First-principles data

2H-MoS2 [P63/mmc], Cl on S's site next to a vacancy of Mo, 2H polytype, at the measured lattice, charge -3; r2SCAN (remark: such values missed their lab check, which had only other elements); initial-state S 2p binding-energy shift from the perfect crystal (mean over 2 atoms 3.5 Å from the defect's centre): -2.15 eV; initial-state S 2p binding-energy shift from the perfect crystal (mean over 2 atoms 4.0 Å from the defect's centre): -0.94 eV; initial-state Mo 3d binding-energy shift from the perfect crystal (mean over 2 atoms 4.1 Å from the defect's centre): -1.19 eV